Calculated properties

Task: estimate the DFT (PBEsol) result for NiAs-type MgSe.
Answer: lattice constant a 3.829 Å, lattice constant c 6.391 Å, density 4.226 g/cm³ and mean distance to the nearest neighbour 2.728 Å
In experiments on MgSe (phase not stated), the density is 4.268 g/cm³.

Q: What does EAM (force field) give for Fe3CoPdNi (P3m1)?
A: The volume is 12.0 Å³/atom.